{"formula": "CaCu2Sn2", "sg": "C2/m, no. 12", "case": "uniaxial [001] strain of -1.5%, laterally clamped", "xc": "HSE06", "density of states N(E) averaged over approximately EF ± 0.2 eV [states/eV per atom]": 0.285}
{"formula": "MgHg4Se2Te3", "sg": "I-4m2, no. 119", "xc": "PET-MAD-S 1.6 (machine-learned potential)", "G_VRH [GPa]": 10.97, "VRH Young's modulus [GPa]": 30.19, "elastic modulus C11 [GPa]": 60.96, "elastic modulus C12 [GPa]": 24.18, "elastic modulus C13 [GPa]": 36.92, "elastic modulus C33 [GPa]": 48.34}
{"formula": "FrRb2Ag3Sb2", "sg": "R-3m, no. 166", "xc": "r²SCAN", "lowest zone-center optical phonon frequency (negative if imaginary) [cm-1]": 34.55}
{"formula": "Ti4C5", "sg": "I4/m", "case": "on the lattice of Ti4O5", "xc": "MACE-MPA-0 (machine-learned potential)", "lowest zone-center optical phonon frequency (negative if imaginary) [cm-1]": 266.2}